{"compound": "MnGaSi", "space_group": "I4/mmm", "method": "LDA", "E_form [eV atom⁻¹]": -0.3}
{"compound": "Ti4Se5Te3", "space_group": "P3m1", "method": "r2SCAN+rVV10", "E_form [eV atom⁻¹]": -1.0}
{"compound": "Ca3Zn3BiSb2H3", "space_group": "R3", "method": "LDA", "E_form [eV atom⁻¹]": -0.6}
{"compound": "NbSiSb", "space_group": "P4/nmm", "method": "r2SCAN", "E_form [eV atom⁻¹]": -0.5}
{"compound": "La2AsTe", "space_group": "R-3m", "method": "PBEsol", "E_form [eV atom⁻¹]": -1.6}
{"compound": "SnCSi3", "space_group": "Cm", "method": "HSE06", "E_form [eV atom⁻¹]": 0.3}
{"compound": "Ru2GeAl", "space_group": "P4/mmm", "method": "HSE06", "E_form [eV atom⁻¹]": -0.7}
{"compound": "MgAu3In2", "space_group": "P-3m1", "method": "MACE-MPA-0 (machine-learned potential)", "E_form [eV atom⁻¹]": -0.3}
{"compound": "ZrNb2WP4", "space_group": "Pmm2", "method": "HSE06", "E_form [eV atom⁻¹]": -1.0}
{"compound": "Ag2La2ON3", "space_group": "Pm", "method": "PBEsol", "E_form [eV atom⁻¹]": -0.6}
{"compound": "InRh2NiC", "space_group": "P4/mmm", "method": "HSE06", "E_form [eV atom⁻¹]": -0.3}
{"compound": "LaGa3Al", "space_group": "I4mm", "method": "r2SCAN+rVV10+SOC", "E_form [eV atom⁻¹]": -0.5}
{"compound": "AlBiO4", "space_group": "P3121", "method": "vdW-DF2", "E_form [eV atom⁻¹]": -1.8}
{"compound": "Ca2Au4ZnGaIn2", "space_group": "C222", "method": "HSE06", "E_form [eV atom⁻¹]": -0.5}
{"compound": "Fr4BiAsSb4", "space_group": "Fmm2", "method": "PET-MAD-S 1.6 (machine-learned potential)", "E_form [eV atom⁻¹]": -0.4}
{"compound": "MgZn2O3", "space_group": "P3m1", "method": "LDA", "E_form [eV atom⁻¹]": -2.1}